Computed values

| formula | space group | case | theory | remark | result |
|---|---|---|---|---|---|
| SiO2 on the polar faces of GaN | - | Si atom (bonded to 3 O at 1.55 to 1.64 Å and 1 N at 1.78 Å; 1.1 Å into the amorphous SiO2 from the interface at the N face (000-1) of GaN) in a stack | HSE06 ΔSCF | atoms' shifts narrowly missed their lab check; one small model of the interface; the frozen core made Si's shifts 12% too large in test molecules | Si 2p core-electron binding energy shift (ΔCEBE), with the a-SiO₂ interior average set to zero -0.80 eV |
| one HF molecule on free-standing nanoporous graphene (one C6 ring removed, 6 edge atoms each passivated by one H) | - | saddle-point configuration for penetration | r2SCAN+rVV10 | - | F-H bond length in the molecule 0.941 Å; pore expansion (mean in-plane displacement of the nearest atoms away from the guest) 0.05 Å; maximum atomic displacement in the sheet 1.01 Å; sheet deformation energy 0.26 eV; total magnetization 0.00 μ_B |
| β-silicon nitride | - | B_Si, charge state 0, Cs symmetry | HSE06 at r2SCAN's lattice | - | average B–N bond length (3 bonds of the defect B, 84-site supercell, single k-point) 1.577 Å |
| aqueous half-reaction [MoOF3(OH)(H2O)]⁻ + H⁺ + e⁻ ⇌ [MoF3(OH)2(H2O)]⁻ | - | - | r2SCAN-D4/SMD//B3LYP-D4 with no outer waters | the same calculation in ωB97M-V/SMD missed its lab check; the method's mean absolute error on like measurements is 0.26 V | E° vs SHE -0.71 V |
| N on O's site in amorphous InGaZnO4 of low density (5.53 g/cm³) | - | at an O site originally bonded to Ga at 1.87 Å, In at 2.11 Å, In at 2.24 Å, In at 2.42 Å | HSE | a learned potential made the glass; not checked against measurements, and a related check on crystals missed; a single hole may be bound too weakly; one site in one model; includes a lasting rearrangement of the glass | effective U parameter (correlation energy) -0.90 eV |
| Co(CO)₃(NO) on clean CoSi₂(111) with a Si-Co-Si trilayer termination | - | coverage 0.91 per nm², reacted: split into CoC2NO3 (on Co and Si) and CO (on Co), 1 Co-C bond opened | rev-vdW-DF2 | not checked against measurements; other products may be lower | adsorption energy with surface reaction, referenced to the gas-phase molecule (exothermic negative) -2.05 eV |
| amorphous SiO₂ surface bearing 4.1 OH groups per nm² | - | reaction Hhfac → hfac* + H* (by O-H scission, opening one of the surface's Si-O bonds; Hhfac = hexafluoroacetylacetone (enol)), 1.45 nm² slab cell, gas phase at 10 Pa | transition-state theory on rev-vdW-DF2//r2SCAN+rVV10 | this method missed its lab check on sticking probabilities; one patch of a glass that a learned potential made; the slab has a lower form; with estimated vibrations | log10[k(250 °C)/s⁻¹] for the adsorbed precursor state reacting 0.0 |
| trivalent silicon defect bonded to three carbon atoms near the interface of SiO₂ on the polar faces of 4H-SiC | - | 0.8 Å into the 4H-SiC from interface 1, the Si face, (0001), of 4H-SiC against SiO2, total charge 0, reaction: Si-H → bare Si + H in a nearby bond | HISS | one path at one site in one model; the bonds that change differ from those named; an end point may not be fully relaxed; the reactants have a lower arrangement; the same calculation in HSE06 missed its lab check | energy of the initial state relative to the neutral passivated site alone 0.07 eV |
| titanium nitride (TiN) | Fm3̄m | isolated 0.64 nm thick (100) slab, thickness: 3 atomic layers, adsorbate: N (ordered, top side only), coverage: 5.6 atoms/nm² | PBEsol on rescaled r2SCAN geometries | - | DOS(E_F) normalised by the number of atoms in the conductor 0.390 states/(eV atom) |
| ZnO | P63mc | cleavage on the (10-10) plane, wurtzite structure, cut between atomic planes 1.87 Å apart, with Zn and O outermost on both sides | r2SCAN+rVV10 on r2SCAN geometries | not checked against measurements | ideal work of separation to form two surfaces relaxed with (1×1) periodicity 2.55 J/m²; rigid decohesion energy (sum over both surfaces, no relaxation) 3.28 J/m²; ideal cleavage strength (rigid separation, estimated at the opening where the r2SCAN stress peaks) 24.6 GPa |
| clean (100) surface of MgO | - | reaction Mg* + MoF6(g) → [1 Mo in Mg's place, with 4 F adsorbed]* + MgF2(g) at a top Mg atom (originally bonded to 5 O), 1.41 nm² surface cell | r2SCAN+rVV10 | not checked against measurements | ΔE_rxn of the conversion -2.01 eV |
| bare ruthenium(0001) | - | bis(ethylcyclopentadienyl)ruthenium adsorbed on a full inhibitor layer of aniline (bound by aniline → C6H6N* + ½ H2; 1.9 per nm²), 1.57 nm² supercell | optB88-vdW//r2SCAN+rVV10 | not checked against measurements | non-dissociative adsorption energy (negative if bound) -1.16 eV |
| zinc-blende Si₀.₅Ge₀.₅ | - | V_Si–V_Ge pair, an ordered alloy, charge -1, spin 1/2, about C1 symmetry, nucleus: Ge with 3 Si at 2.41 to 2.49 Å, 3.61 Å from the atom with the most spin | PBEsol on HSE06 geometries | the ground state is unsure; sensitive to the k-mesh | N↑ − N↓ in the atom's Voronoi cell 0.153 electrons |
| rocksalt-structured ZnO with substitutional Sr at a cation fraction of 8.33% | - | no applied stress, one SQS realization with cell contents Zn₄₄Sr₄O₄₈ | r2SCAN+rVV10 | - | effective coordination number of Zn 5.4; average bond length of Zn 2.114 Å; effective coordination number of Sr 6.0; average bond length of Sr 2.416 Å; effective coordination number of O 5.3; average bond length of O 2.122 Å |
| the aqueous cleavage of the In-As bond of InCl2(H2O)-AsH2 (a cluster model of InAs) by OH⁻ | - | 3 further explicit waters, etchant at 1 mol/L, hydrolysis | ωB97M-V/SMD//B3LYP-D4 | this method missed its lab check; includes the metal's uptake of water; the metal may hold too few waters | reactant complex (RC) electronic energy relative to infinitely separated reactants -114.3 kJ mol⁻¹; electronic energy of the first transition state relative to the separated reactants (3 H transfers) 9.5 kJ/mol; electronic energy of the intermediate relative to the separated reactants (with the bond whole and no new group other than water on the metal) -55.3 kJ/mol; electronic energy of TS2 (In-As bond cleavage) relative to the separated reactants -51.4 kJ mol⁻¹; E_elec(PC) rel. to isolated reactants -60.9 kJ mol⁻¹ |
| an isolated pair of neutral Na and Y atoms | - | lowest electronic state found, head-on collision, by centre-of-mass energy | scalar-relativistic Hartree-Fock | not checked against measurements | closest-approach distance at 1 eV 2.493 Å; closest-approach distance at 3 eV 2.056 Å; closest-approach distance at 10 eV 1.638 Å; closest-approach distance at 30 eV 1.306 Å; closest-approach distance at 100 eV 0.955 Å; closest-approach distance at 300 eV 0.701 Å |
| reaction MoCp(CO)3* → MoCp(CO)2* + CO* on Mo(110) | - | - | RPBE//rev-vdW-DF2 | - | activation barrier relative to the adsorbed reactant 0.44 eV |
| the gas-phase dissociative ionization e⁻ + SF5Cl → SF5⁺ + Cl + 2 e⁻ | - | - | PBE0-D3(BJ)//ωB97X-D3(BJ) | not checked against measurements | thermodynamic threshold energy at 0 K 12.12 eV |
| free pair of neutral gallium and iridium atoms | - | spin-polarized (unrestricted), lowest state found | scalar-relativistic LDA | unlike r2SCAN's | difference between the numbers of majority- and minority-spin electrons at 1.6 Å 0.00 |
| alpha-Ga2O3 | R-3c | B on Ga's site, neutral, B relaxed off the site, 1e20 defects/cm³, averaged over directions | PBEsol (partly with r2SCAN force constants) + T-matrix and Boltzmann transport | the same calculation in r2SCAN missed its lab check; the change in the bonds probably reaches beyond the atoms calculated | lattice thermal conductivity κ_L at 200 K 20.2 W/mK; lattice thermal conductivity κ_L at 400 K 9.68 W/mK; lattice thermal conductivity κ_L at 600 K 6.57 W/mK |
| bare W(110) | - | Si atom (in H7NSi3; bonded to 3 H and N, and to 2 W of the surface) of reacted trisilylamine (split into H8NSi3 (on W) and H (on W)), coverage 0.88 per nm² | RPBE ΔSCF on r2SCAN+rVV10 geometries | its lab check passed, but had no case like this; other products may be lower | Si 2p3/2 core-level binding energy (CLBE, Fermi-level reference, aligned to one measured peak) 100.49 eV |
| elementary step *C₂H₂ → 2 *CH on Rh(111) in the presence of 6.0 preadsorbed CO species per nm² | - | surface cell area 1.01 nm² | rev-vdW-DF2 | this method missed its lab check on clean surfaces' barriers; any barrier to entering the layer is left out | transition-state energy relative to the gas-phase reactant -2.12 eV |
| cleavage of adsorbed CH₃O into adsorbed HCHO and one H adatom on the Si-terminated (021) face of TiSi₂ in the C49 structure (lattice constants ordered a < c < b) | - | - | r2SCAN+rVV10//rev-vdW-DF2 | the same calculation in rev-vdW-DF2 missed its lab check | activation barrier relative to the adsorbed reactant 1.79 eV |
| free pair of neutral sulfur and scandium atoms | - | lowest state found, E_int/V_nn, with V_nn the nuclear repulsion energy | scalar-relativistic r2SCAN | not checked against measurements | screening function at r = 0.15 Å 0.359; screening function at r = 0.2 Å 0.275; screening function at r = 0.25 Å 0.219; screening function at r = 0.3 Å 0.179; screening function at r = 0.35 Å 0.143; screening function at r = 0.4 Å 0.115 |
| amorphous InGaZnO_x (In/Ga/Zn molar ratio 4/1/1) | - | In atom (bonded to 5 O; to 6 O without the defect; 2.35 Å from the defect) at an O vacancy (charge 0; the missing O was bonded to 4 In; nearest metals In at 1.7 Å, In at 1.9 Å, In at 2.4 Å, In at 2.7 Å and In at 3.5 Å) | HSE06 on r2SCAN geometries | such values missed their lab check, which had only other elements; a learned potential made the glass | ¹¹⁵In quadrupolar coupling constant C_Q -128 MHz |
| F on O's site in amorphous In-Ga-Zn oxide (In:Ga:Zn = 3:1:1) | - | at an O site originally bonded to Ga at 1.83 Å, In at 2.07 Å, In at 2.20 Å | HSE06 (relaxed in HSE06) | a learned potential made the glass; not checked against measurements; one site in one model | reaction energy E_r for occupying the vacant O site from ½F₂ (charge state going from 0 to +1, electron chemical potential at the CBM, negative if downhill) -3.87 eV; reaction energy E_r for occupying the vacant O site from ½F₂ (charge state going from +2 to +1, electron chemical potential at the CBM, negative if downhill) -4.05 eV |
| bare Si(100) slab with p(2×2) dimer buckling | - | C atom (in CH3S; bonded to 3 H and S) of reacted MeSH (split into CH3S (on Si) and H (on Si)), coverage = 0.85/nm2 | r2SCAN+rVV10 | other products may be lower | bond distance R(C–H) 1.09 Å; bond distance R(C–S) 1.82 Å; vertical distance above the highest heavy atom of the adsorbate-free surface 1.5 Å |
| TiCl(OH)₂⁺ → TiCl(OH)⁺ + OH (gas phase) | - | - | ωB97M-V//ωB97X-D3(BJ) | not checked against measurements | dissociation energy at 0 K 4.31 eV |
| gas-phase ion-pair formation e⁻ + Nb(NtBu)Br3 → NbBr3⁻ + NtBu⁺ (rearranged) + e⁻ | - | - | PBE0-D3(BJ)//ωB97X-D3(BJ) | not checked against measurements; the double hybrid and the other functionals disagree | thermodynamic threshold energy at 0 K 9.14 eV |
| PdTeI | P4₂/mmc | r2SCAN lattice parameters and atomic positions | HSE06 + Boltzmann transport with a constant mean free path | the same calculation in r2SCAN missed its lab check; without dispersion, so weakly bound layers or chains may lie too far apart; so anisotropic that a polycrystal's value can lie far from the mean; numerically unsure, as it hardly conducts in one direction | n_H(295 K) from the magnitude of the mean Hall coefficient 0.0441 ×10²² cm⁻³ |
| AlH₃(N(CH₃)₃)/Ir(111) | - | - | detailed balance with unit sticking on optB88-vdW//rev-vdW-DF2 | the same calculation in rev-vdW-DF2 missed its lab check on binding energies | log10 k_des(200 °C) in s⁻¹ -27.2; log10 k_des(300 °C) in s⁻¹ -19.5; log10 k_des(400 °C) in s⁻¹ -14.1 |
| Cl replacing Co at the coincidence heterointerface of CoAl(110) and the Si-terminated (111) face of 3C-SiC | - | 1 solute per 0.90 nm², 8:11 surface unit cell match, twist angle 12.4°, SiC strain 3.1% and -3.3% | RPBE | not checked against measurements; an idealized interface, with no sites tried inside the SiC; the host has moments that may be an artifact; the interface was relaxed in a higher electronic state; the solute relaxes over 1 Å off that site | lowest segregation energy, referenced to a substitutional site in bulk CoAl (negative values favour segregation) -3.16 eV |